Formula, Space group, Case, Theory, Remark, Result
AsSe2, C2/m, "sheet, 5 layers", vdW-DF2, -, m_e* 0.20 m_e
NaSr2Pb2B3N6, #69, -, DFT-HSE06, -, ΔH_f -0.55 eV atom⁻¹
Ta2VO6, #162, -, LDA+U, doubtful, directional harmonic mean hole mass ⟨1/m_h*⟩⁻¹ 3.228 m_e
VPt2Pd6, Fmmm, "neutral V-on-Pd antisite (next to 8 Pd, 3 Pt and 1 V), 27-atom cell, from the pure elements", BEEF-vdW, doubtful: it includes the strain energy of another functional's geometry, defect formation enthalpy ΔH_f -0.83 eV
CrAl(001) surface, #129, 11.6 Å film, HSEsol, doubtful: it includes the strain energy of another functional's geometry, γ_surf 1.21 J/m²
NbTi2Mo2S10, #8, "sheet, 1 layer", DFT (LDA), -, average DOS within approximately ±0.2 eV of the Fermi level 0.527 states/eV per atom
iron, -, "(0001) film, about 8 Å thick, with Ag for the outermost Fe", MS0, doubtful, WF 4.66 eV
CsGdS2, R-3m, "neutral Gd vacancy, 28-atom cell", DFT-r2SCAN, -, total magnetic moment per cell 44.97 Bohr magnetons; maximum site-projected spin moment 6.992 Bohr magnetons
TiTaC(11-20) surface, #156, 4.6 Å film, optB88-vdW, -, theoretical band gap 0.00 eV
RuNbO4(001) surface, #113, 11.5 Å film, r²SCAN+D3(BJ)-ATM, -, WF 4.67 eV
W2NiB2, Immm, -, DFT-r2SCAN, -, ΔH_f -0.46 eV atom⁻¹
Ta4N5(100) surface, #87, 6.8 Å film, DFT-PBEsol, -, theoretical band gap 0.00 eV